Computed values

Q: What does hybrid DFT (HSE06) give for Mo2STe3 (Pm)?
A: The computed bandgap is 0.00 eV.

Task: estimate the PET-MAD-S 1.6 (machine-learned potential) result for the (101) surface of Ti5Rh4Pt (P4/mmm) (11.4 Å film).
Answer: surface energy σ 2.27 J/m²

Q: What does DFT-PBEsol give for a neutral O monovacancy (4-fold site) in Ba2YZrO6 (C2/m) (30 atoms per supercell, pure elements as reference)?
A: The formation enthalpy is -0.18 eV.

Q: What does DFT-PBEsol give for NbCu4 (I4/m)?
A: The mean atomic volume is 12.6 Å3/atom.

Q: What does r2SCAN-L give for a neutral Pd monovacancy (11-fold site) in Pd5CuAs (P4/mmm) (28 atoms per supercell, pure elements as reference) (remark: doubtful: it includes the strain energy of another functional's geometry)?
A: The formation enthalpy is 0.86 eV.

Q: What does DFT-PBEsol give for a (010) surface slab of MoRuNi (around 8 Å in thickness, indices relative to the ordered structure's axes, outermost Ni exchanged for Co)?
A: The mean NN distance is 2.508 Å, the z_max − z_min of the atomic positions is 6.245 Å and the nearest-neighbour distance from a substitution site to the rest of the slab is 2.473 Å.

Task: estimate the DFT (r2SCAN) result for a freestanding sheet of Sn3S4Se2.
Answer: CBM depth below vacuum 5.18 eV

Task: estimate the DFT (r2SCAN) result for S replacing N (site 2 of 2) in TaCrN (P31m) (1 out of 9).
Answer: density of states within about 0.4 eV of the Fermi energy 0.653 states/eV per atom